{"formula": "chalcopyrite BeSiAs2", "xc": "DFT (PBE)", "remark": "doubtful", "total (electronic + ionic) dielectric constant": 11.8}